DFT results

We ran r2SCAN+rVV10 on the (110) Mg1 P4 Si2 Zn1 surface [I-4] and found that its specific surface energy is 1.1 J/m2.

We ran r²SCAN on Sm1 Sn1 Zr1 [P4/nmm] and found that its mass per unit volume is 7.31 g/cm3, its energy above the lowest-energy combination of other phases is -9 meV atom⁻¹ and its total density of states (TDOS) at E_F is 0.52 per eV per atom.

When zinc tungstate (ZnWO4) [P2/c] is calculated with strained cells' stresses (r2SCAN), the longitudinal elastic stiffness given to AMSET is 235 GPa.

We ran r²SCAN on Ga2 Pb2 S5 [Pna21] and found that its bulk modulus K is 28 GPa.

Measurements on Ga2S3 (Cc) find a formation enthalpy of -122.8 kcal/mol (298 K). When monoclinic gallium(III) sulfide [Cc] is calculated with HSE06, the enthalpy of formation is -0.8 eV/atom.

Experiment gives InP (F-43m) a surface energy of 0.86 J/m² (single crystal, (110) face, indentation bend fracture). We ran r²SCAN on the (10-13) wurtzite indium phosphide surface and found that its specific surface energy is 0.8 J/m2.

We ran r²SCAN on the (103) surface of AgCuHgSiTe4 [I-4] and found that its specific surface energy is 0.3 J/m2.

We ran r2SCAN+U with independent particles and r2SCAN+U's gap on trivanadium heptoxide (V3O7) [C2/c] and found that its difference in optical absorption threshold between polarizations is 1.04 eV, its high-frequency dielectric constant ε_∞ in the independent-particle approximation is 6.09 and its absorption coefficient at 589 nm is 0.61 per μm.

When Al2 Ir3 Pr1 [P6/mmm] is calculated with r2SCAN, from the optical spectrum, the Drude plasma energy ħω_p is 5.09 eV.

We ran r2SCAN+rVV10 on Ga1 Hf5 Sn3 [P63/mcm] and found that its a-axis plasma frequency is 2.36 eV, its b-axis plasma frequency is 2.36 eV, its plasma energy along the c direction is 3.85 eV and its ħω_p (largest principal component) is 3.85 eV.

When S4 Sc2 Zn1 [Fd-3m] is calculated with r2SCAN+rVV10, the bulk modulus K is 85 GPa.

We ran r²SCAN on Be1 Cd3 Te4 [I-42m] (temperature: 300) and found that its largest principal value of the r2SCAN BTE lattice thermal conductivity tensor at 300 K is 4.55 W m-1 K-1, its κ_L (avg., isotopically pure, 300 K, r2SCAN-BTE) is 4.38 W m-1 K-1, its τ_4ph⁻¹/τ_tot⁻¹ for heat-carrying modes (r2SCAN-BTE, T = 300 K) is 20.4 %, its MFP below which phonons contribute 50% of κ_lat at 300 K (r²SCAN, BTE) is 104.5 nm, its κ_L along a at 300 K (BTE, r2SCAN) is 4.55 W m-1 K-1 and its b-axis κ_l at T = 300 K obtained by solving the BTE with the r²SCAN functional is 4.55 W m-1 K-1.

We ran HSE06 on ordered Mg0.25Cd0.75S [P-43m] and found that its computed smallest direct gap is 2.70 eV.

We ran HSE06 on dolomite-type SrMg(CO3)2 (temperature: 300) and found that its phonon thermal conductivity along c at 300 K from Boltzmann transport calculations with the HSE06 hybrid functional is 2.45 W m-1 K-1.

We ran r2SCAN+U on n = 2 Ruddlesden–Popper Sr3Ti2O7 and found that its bulk modulus K is 154 GPa.

When AgMgInTe3 [Cm] is calculated with HSE06, the computed smallest direct gap is 1.24 eV and the computed E_g^SOC is 1.11 eV.